Calculated properties

monoclinic ordered Hf0.25Zr0.75N (space group C2/m), uniaxial strain ∥ [010]: +0.8% by LDA (VWN) → density of states within about 0.2 eV of the Fermi level 0.316 states/eV per atom
trigonal ordered Sn0.5Ge0.5Se2 (space group P-3m1), biaxial ε_∥ = -1%, (0001) plane by PBE+D3(BJ) → density of states within about 0.2 eV of the Fermi level 0.185 states/eV per atom, energy relative to the unstrained cell 1.699 meV/atom, mean in-plane stress, positive in tension -1.064 GPa
tetragonal SrPbGe2O6 (space group P4/mmm) by PBE+D3(BJ) (remark: doubtful) → density of states within about 0.2 eV of the Fermi level 0.039 states/eV per atom
TiWC (space group P3m1), +2% biaxial strain in the (10-10) plane by r2SCAN meta-GGA (remark: doubtful) → density of states within about 0.2 eV of the Fermi level 0.222 states/eV per atom
trigonal HfTaC (space group P3m1) by revTPSS → density of states within about 0.2 eV of the Fermi level 0.918 states/eV per atom, mean Fermi velocity 3.064 10⁵ m/s
orthorhombic V3B4 (space group Immm), biaxial ε_∥ = +1.6%, (001) plane by DFT (PBEsol) → density of states within about 0.2 eV of the Fermi level 0.426 states/eV per atom, energy relative to the unstrained cell 8.643 meV/atom, mean in-plane stress, positive in tension 10.27 GPa
orthorhombic CuCaOS (space group Pmmm) by PBE+U (remark: doubtful) → density of states within about 0.2 eV of the Fermi level 0.256 states/eV per atom
rhombohedral Ni3Fe2 (space group R-3m), biaxial ε_∥ = +1.5%, (0001) plane by DFT (PBEsol) (remark: doubtful) → density of states within about 0.2 eV of the Fermi level 1.196 states/eV per atom, spin polarisation near the Fermi level -60.72 %, largest spin moment on one atom 2.472 μB, energy relative to the unstrained cell 5.755 meV/atom
orthorhombic PbHgLa2Si2 (space group Imm2), uniaxial strain ∥ [100]: +1.5% by DFT (PBEsol) → density of states within about 0.2 eV of the Fermi level 0.368 states/eV per atom, energy relative to the unstrained cell 1.294 meV/atom, uniaxial stress, positive in tension 1.114 GPa
monoclinic Ni3TaGeSi3 (space group Pm), biaxial ε_∥ = +0.75%, (001) plane by DFT (PBE) → density of states within about 0.2 eV of the Fermi level 0.427 states/eV per atom, energy relative to the unstrained cell 1.098 meV/atom, mean in-plane stress, positive in tension 1.529 GPa
MoTaS4, freestanding sheet by r2SCAN meta-GGA → density of states within about 0.2 eV of the Fermi level 0.393 states/eV per atom
monoclinic NiPtTi2Si4 (space group Pm), +1% biaxial strain in (010), no Poisson relaxation by WC → density of states within about 0.2 eV of the Fermi level 0.616 states/eV per atom
body-centered cubic Sn by DFT-LDA → density of states within about 0.2 eV of the Fermi level 0.559 states/eV per atom, mean Fermi velocity 15.14 10⁵ m/s, elastic constant C11 52.75 GPa, elastic constant C12 64.97 GPa, elastic constant C44 22.15 GPa
orthorhombic VMnP2 (space group Pmn21), uniaxial strain ∥ [100]: -1% by AM05 → density of states within about 0.2 eV of the Fermi level 0.772 states/eV per atom, energy relative to the unstrained cell 0.878 meV/atom, uniaxial stress, positive in tension -2.063 GPa
rhombohedral MoKSO (space group R3m) by revPBE → density of states within about 0.2 eV of the Fermi level 0.444 states/eV per atom, mean Fermi velocity 4.388 10⁵ m/s
rhombohedral SnPtLa2O6 (space group R-3) by DFT-LDA → density of states within about 0.2 eV of the Fermi level 0.429 states/eV per atom